First-principles data

Q: What does r²SCAN give for RbAgGeF6 (P312, trigonal)?
A: The electron mass m* in the basal (ab) plane is 0.61 m_0 and the electron effective mass along the c axis is 0.76 m_0.

Task: estimate the r²SCAN result for Ca2Mg2CuP3 (P6_3/mmc, hexagonal).
Answer: electron mass m* in the basal (ab) plane 0.32 m_0 and electron effective mass along the c axis 0.86 m_0